Simulation summary

Formula, Space group, Case, Functional, Remark, Result
AuPd₄Sc, "F4̄3m, no. 216", -, PBEsol+SOC, -, density of states within about 0.2 eV of the Fermi level 0.642 states/eV per atom
Zn₂Pt₂Ba, "I4/mmm, no. 139", external pressure of 1 GPa, r2SCAN, -, density of states within about 0.2 eV of the Fermi level 0.339 states/eV per atom
Al₂GaBSb₄, "R3m, no. 160", -, WC, -, density of states within about 0.2 eV of the Fermi level 0.034 states/eV per atom
Au2SiSb, R3m, on the lattice of Au2GaSb, PBEsol, -, "density of states within about 0.2 eV of the Fermi level 0.465 states/eV per atom; mean Fermi velocity 8.617 10⁵ m/s; Drude plasma energy (mean over directions) 7.095 eV; Drude plasma energy (in the basal plane) 7.200 eV; Drude plasma energy (along c) 6.880 eV; resistivity times mean free path, ρλ (mean over directions) 9.292 10⁻¹⁶ Ω m²"
NiFeHf₄, "P4/mmm, no. 123", -, LDA, -, density of states within about 0.2 eV of the Fermi level 1.111 states/eV per atom
Ni₂RuMo, "I4/mmm, no. 139", -, LAK, -, density of states within about 0.2 eV of the Fermi level 1.378 states/eV per atom; mean Fermi velocity 2.490 10⁵ m/s
SnGeAs2, I-42d, -, HSE06, -, density of states within about 0.2 eV of the Fermi level 0.104 states/eV per atom
Ga₆AuLa, "P4/mmm, no. 123", -, WC, -, density of states within about 0.2 eV of the Fermi level 0.278 states/eV per atom
CuZnIrTi, "F4̄3m, no. 216", -, HSE06, -, density of states within about 0.2 eV of the Fermi level 0.668 states/eV per atom; mean Fermi velocity 4.531 10⁵ m/s
LaY4Au, P4/mmm, -, optB86b-vdW, -, density of states within about 0.2 eV of the Fermi level 1.501 states/eV per atom
PtPd₂MnO₆, "Cmmm, no. 65", ε_biax = +0.75% in the (001) plane, PBEsol, -, density of states within about 0.2 eV of the Fermi level 0.418 states/eV per atom; spin polarisation near the Fermi level -42.81 %; largest spin moment on one atom 3.327 μB
CsCl-type iron monosilicide, -, -, HSE06, "doubtful: the average over energy may be far from the value at the Fermi level itself, and can even change the other way", density of states within about 0.2 eV of the Fermi level 0.039 states/eV per atom
Ti₃ZrC₄, "I4/mmm, no. 139", -, r2SCAN+D3(BJ)-ATM, -, density of states within about 0.2 eV of the Fermi level 0.128 states/eV per atom
NbTa₆, "R3̄, no. 148", -, BLYP, -, density of states within about 0.2 eV of the Fermi level 1.402 states/eV per atom
CSi₂, "C2/m, no. 12", -, HSE06, -, density of states within about 0.2 eV of the Fermi level 0.084 states/eV per atom
GaHfAs, "P4/nmm, no. 129", -, HSE06, -, density of states within about 0.2 eV of the Fermi level 0.493 states/eV per atom